bare Cu(111), ordered monolayer of the alkyne C8H6 (R-C≡CH → RCC* + ½ H2, R = phenyl), 5.21 molecules per nm², 2 per cell
functional: rev-vdW-DF2
⟨N_bonds⟩ (molecule–surface): 3.5 per molecule
average adsorbate–substrate bond length d(C–Cu): 2.10 angstrom

Ru(0001) (clean surface), ordered monolayer of the carboxylic acid C3H6O2 (R-COOH → RCOO* + ½ H2, R = ethyl), 5.29 molecules per nm², 1 per cell
functional: rev-vdW-DF2
⟨N_bonds⟩ (molecule–surface): 2 per molecule
average adsorbate–substrate bond length d(O–Ru): 2.10 angstrom

adsorbate-free α-Al2O3(0001), ordered monolayer of the thiol C12H10S (R-SH → RS* + H*, R = biphenyl-4-yl, H* on a surface anion), 5.11 molecules per nm², 2 per cell
functional: rev-vdW-DF2
⟨N_bonds⟩ (molecule–surface): 1 per molecule
average adsorbate–substrate bond length d(S–Al): 2.23 angstrom

W(110) (clean surface), ordered monolayer of the carboxylic acid C13H10O2 (R-COOH → RCOO* + ½ H2, R = biphenyl-4-yl), 4.72 molecules per nm², 2 per cell
functional: rev-vdW-DF2
⟨N_bonds⟩ (molecule–surface): 2 per molecule
average adsorbate–substrate bond length d(O–W): 2.09 angstrom

α-quartz SiO2(0001) surface with a geminal silanol density of 9.7 nm⁻², ordered monolayer of the aminosilane C16H21NSi (O-H* + R-SiMe2(NMe2) → O-SiMe2R* + HNMe2, R = biphenyl-4-yl), 1.95 molecules per nm², 2 per cell
functional: rev-vdW-DF2
⟨N_bonds⟩ (molecule–surface): 1 per molecule
average adsorbate–substrate bond length d(Si–O): 1.70 angstrom

(-111) face of bare monoclinic HfO2, ordered monolayer of the phosphonic acid C6H7O3P (R-PO(OH)2 → RPO3H* + H*, R = phenyl, H* on a surface anion), 4.58 molecules per nm², 2 per cell
functional: rev-vdW-DF2
remark: a proton has passed between the heads, so the equation gives their average form
⟨N_bonds⟩ (molecule–surface): 1.5 per molecule
average adsorbate–substrate bond length d(O–Hf): 2.19 angstrom

(-111) face of bare monoclinic ZrO2, ordered monolayer of the phosphonic acid C2H7O3P (R-PO(OH)2 → RPO3H* + H*, R = ethyl, H* on a surface anion), 2.25 molecules per nm², 1 per cell
functional: rev-vdW-DF2
remark: protons moved, so the layer isn't quite the equation's product
⟨N_bonds⟩ (molecule–surface): 3 per molecule
average adsorbate–substrate bond length d(O–Zr): 2.18 angstrom

Mo(110) (clean surface), ordered monolayer of the phosphonic acid C6H7O3P (R-PO(OH)2 → RPO3* + H2, R = phenyl), 4.77 molecules per nm², 2 per cell
functional: rev-vdW-DF2
⟨N_bonds⟩ (molecule–surface): 5 per molecule
average adsorbate–substrate bond length d(O–Mo): 2.25 angstrom

clean Cu2O(111) surface, ordered monolayer of the phosphonic acid C7H9O3P (R-PO(OH)2 → RPO3H* + H*, R = benzyl, H* on a surface anion), 3.23 molecules per nm², 1 per cell
functional: rev-vdW-DF2
remark: a non-stoichiometric surface may be more stable; includes a rearrangement of the surface
⟨N_bonds⟩ (molecule–surface): 1 per molecule
O(molecule)–Cu(surface) bond length: 1.86 angstrom